Calculated properties

According to DFT (PBEsol), the Ti-Ru compound Ti3Ru [Pm-3n] (remark: doubtful: the cell is unstable against strain in DFT) has a single-crystal elastic constant C11 of 154.6 GPa, a single-crystal elastic constant C12 of 171.5 GPa and a single-crystal elastic constant C44 of -257.4 GPa. At the SevenNet-l3i5 (machine-learned potential) level, the Nb-In-Sn compound Nb5In2Sn [I4/mmm] shows a single-crystal elastic constant C11 of 143.5 GPa, a single-crystal elastic constant C12 of 150.3 GPa, a single-crystal elastic constant C13 of 122.6 GPa, a single-crystal elastic constant C33 of 187.5 GPa and a single-crystal elastic constant C44 of 33.20 GPa. At the PET-OMat-S (machine-learned potential) level, Ba2CaSb2 [P-3m1] (on the lattice of Ba2SrSb2) shows a single-crystal elastic constant C11 of 31.03 GPa, a single-crystal elastic constant C12 of 23.07 GPa, a single-crystal elastic constant C13 of 12.92 GPa, a single-crystal elastic constant C33 of 36.47 GPa and a single-crystal elastic constant C44 of 14.02 GPa. At the DFT (r2SCAN) level, AgGaSe2 [R-3m] shows a single-crystal elastic constant C11 of 82.83 GPa, a single-crystal elastic constant C12 of 31.31 GPa, a single-crystal elastic constant C13 of 30.91 GPa, a single-crystal elastic constant C33 of 215.8 GPa and a single-crystal elastic constant C44 of 0.18 GPa. According to DFT (PBEsol), zincblende lead(II) telluride [F-43m] (remark: doubtful: the cell is unstable against strain in DFT) has a single-crystal elastic constant C11 of 28.83 GPa, a single-crystal elastic constant C12 of 26.94 GPa and a single-crystal elastic constant C44 of -7.20 GPa. At the DFT (PBEsol) level, Sb2Te3 [R-3c] (remark: doubtful: the cell is unstable against strain in DFT) shows a single-crystal elastic constant C11 of 37.37 GPa, a single-crystal elastic constant C12 of 37.40 GPa, a single-crystal elastic constant C13 of 37.34 GPa, a single-crystal elastic constant C33 of 54.75 GPa and a single-crystal elastic constant C44 of -3.90 GPa. According to MACE-MPA-0 (machine-learned potential), MnAuCoGe [F-43m] (remark: doubtful: the cell is unstable against strain in DFT) has a single-crystal elastic constant C11 of 106.7 GPa, a single-crystal elastic constant C12 of 151.1 GPa and a single-crystal elastic constant C44 of 31.40 GPa. According to hybrid DFT (HSE06), Pb4Se5TeZn2 [P-3m1] has a single-crystal elastic constant C11 of 66.03 GPa, a single-crystal elastic constant C12 of 56.87 GPa, a single-crystal elastic constant C13 of 40.79 GPa, a single-crystal elastic constant C33 of 90.43 GPa and a single-crystal elastic constant C44 of 21.72 GPa. At the DFT (r2SCAN) level, the Ni-Cu compound NiCu [Pm-3m] (remark: doubtful: the cell is unstable against strain in DFT) shows a single-crystal elastic constant C11 of 174.0 GPa, a single-crystal elastic constant C12 of 199.5 GPa and a single-crystal elastic constant C44 of 128.6 GPa. At the SevenNet-0 (machine-learned potential) level, the Mn-Co-Cd compound Mn2CoCd [F-43m] (remark: not the ground state) shows a single-crystal elastic constant C11 of 87.90 GPa, a single-crystal elastic constant C12 of 98.06 GPa and a single-crystal elastic constant C44 of 21.31 GPa. According to DFT (PBEsol), the Ta-Ir-Cu-In compound TaIrCuIn [F-43m] has a single-crystal elastic constant C11 of 210.1 GPa, a single-crystal elastic constant C12 of 211.8 GPa and a single-crystal elastic constant C44 of 96.17 GPa. At the SevenNet-0 (machine-learned potential) level, SrMnSi (strontium manganese silicide) [P4/nmm] shows a single-crystal elastic constant C11 of 53.56 GPa, a single-crystal elastic constant C12 of 1.87 GPa, a single-crystal elastic constant C13 of -0.19 GPa, a single-crystal elastic constant C33 of -0.30 GPa and a single-crystal elastic constant C44 of -0.08 GPa. At the MACE-MPA-0 (machine-learned potential) level, PdRu7Ge4 (palladium ruthenium germanide) [P-3m1] shows a single-crystal elastic constant C11 of 333.5 GPa, a single-crystal elastic constant C12 of 277.5 GPa, a single-crystal elastic constant C13 of 173.5 GPa, a single-crystal elastic constant C33 of 327.1 GPa and a single-crystal elastic constant C44 of 50.87 GPa. At the SevenNet-l3i5 (machine-learned potential) level, AlAu2BO4 [I-4] shows a single-crystal elastic constant C11 of 204.0 GPa, a single-crystal elastic constant C12 of 148.5 GPa, a single-crystal elastic constant C13 of 142.9 GPa, a single-crystal elastic constant C33 of 211.0 GPa and a single-crystal elastic constant C44 of 27.33 GPa. According to MACE-MPA-0 (machine-learned potential), BaLiSi [P63/mmc] (on the lattice of BaZnSi) has a single-crystal elastic constant C11 of 35.13 GPa, a single-crystal elastic constant C12 of 34.80 GPa, a single-crystal elastic constant C13 of 19.98 GPa, a single-crystal elastic constant C33 of 71.27 GPa and a single-crystal elastic constant C44 of 12.07 GPa. According to PET-OMat-S (machine-learned potential), AuCuSb (gold copper antimonide) [F-43m] has a single-crystal elastic constant C11 of 75.20 GPa, a single-crystal elastic constant C12 of 88.92 GPa and a single-crystal elastic constant C44 of -6.95 GPa. At the SevenNet-0 (machine-learned potential) level, Ti2CoPtSi2 [R3m] (on the lattice of Ti2CoNiSi2) (remark: doubtful: it relaxed to a cell whose proportions differ from the given one's by over 8%) shows a single-crystal elastic constant C11 of 266.0 GPa, a single-crystal elastic constant C12 of 179.6 GPa, a single-crystal elastic constant C13 of 206.1 GPa, a single-crystal elastic constant C33 of 232.1 GPa and a single-crystal elastic constant C44 of -220.5 GPa. At the PET-OMat-S (machine-learned potential) level, the Ti-Ag-Pt compound TiAg2Pt [P4/mmm] shows a single-crystal elastic constant C11 of 161.5 GPa, a single-crystal elastic constant C12 of 162.7 GPa, a single-crystal elastic constant C13 of 97.82 GPa, a single-crystal elastic constant C33 of 151.3 GPa and a single-crystal elastic constant C44 of 21.66 GPa. At the MACE-MPA-0 (machine-learned potential) level, MgMnCuPt [F-43m] (remark: not the ground state) shows a single-crystal elastic constant C11 of 113.9 GPa, a single-crystal elastic constant C12 of 118.3 GPa and a single-crystal elastic constant C44 of 82.67 GPa. According to PET-MAD-S 1.6 (machine-learned potential), Pd4Cu3Sn [I4/mmm] has a single-crystal elastic constant C11 of 212.9 GPa, a single-crystal elastic constant C12 of 46.81 GPa, a single-crystal elastic constant C13 of 123.1 GPa, a single-crystal elastic constant C33 of 146.6 GPa and a single-crystal elastic constant C44 of 70.13 GPa. According to SevenNet-0 (machine-learned potential), FSbYbZn [P4/nmm] (remark: doubtful: it relaxed to a cell whose proportions differ from the given one's by over 8%) has a single-crystal elastic constant C11 of 69.35 GPa, a single-crystal elastic constant C12 of 43.98 GPa, a single-crystal elastic constant C13 of 46.15 GPa, a single-crystal elastic constant C33 of 88.40 GPa and a single-crystal elastic constant C44 of -141.5 GPa. According to PET-MAD-S 1.6 (machine-learned potential), MgSnSe2 (magnesium tin selenide) [P-6m2] (with the lattice vectors of MgZnSe2) has a single-crystal elastic constant C11 of 110.0 GPa, a single-crystal elastic constant C12 of 184.6 GPa, a single-crystal elastic constant C13 of 35.86 GPa, a single-crystal elastic constant C33 of 162.6 GPa and a single-crystal elastic constant C44 of 13.78 GPa. At the hybrid DFT (HSE06) level, LuN2 (lutetium nitride) [Fm-3m] (remark: doubtful: the cell is unstable against strain in DFT) shows a single-crystal elastic constant C11 of -221.5 GPa, a single-crystal elastic constant C12 of 325.8 GPa and a single-crystal elastic constant C44 of 20.24 GPa. According to DFT (PBEsol), BOs6Si2 [P-62m] (remark: doubtful: the cell is unstable against strain in DFT) has a single-crystal elastic constant C11 of 350.0 GPa, a single-crystal elastic constant C12 of 457.0 GPa, a single-crystal elastic constant C13 of 215.4 GPa, a single-crystal elastic constant C33 of 636.7 GPa and a single-crystal elastic constant C44 of 161.2 GPa.